1. NbTaZr (P3m1, No. 156): PBEsol+SOC calculated energy gap 0.00 eV
2. TiTeSe₂S₂ (P1̄, No. 2), +1.2% biaxial strain in the (100) plane: HSE06+D3(BJ) calculated energy gap 0.37 eV
3. NiRb₂O₂ (I4/mmm, No. 139): r²SCAN50 (remark: doubtful: the step to a band edge, which was taken from another method's bands, may not hold here) calculated energy gap 7.44 eV
4. SiC (P3m1): r²SCANh calculated energy gap 2.69 eV [measured: SiC (α, P63mc): band gap 3.02 eV (indirect)]